Simulation summary

When Hf(Ti) in Ti-Rh-In compound TiRh3In2 (#123) (1 in 4) is calculated with PBEsol, the energy of substitution is -0.16 eV.

When Ta substituting for Hf (15-fold site) in Hf2Ni12P7 (P-6) (1 in 4) is calculated with HSE06, the energy of substitution is 1.35 eV.

We ran HSE06 on Sb(As) in Sr2Ru2As2N (#12) (1 in 8) (remark: doubtful: it includes the strain energy of another functional's geometry) and found that its energy of substitution is 0.64 eV.

When Cl(F) (site 5 of 6) in AuAs2F12 (#2) (1 in 24) is calculated with r²SCAN+D4 (remark: doubtful: it includes the strain energy of another functional's geometry), the energy of substitution is 1.34 eV.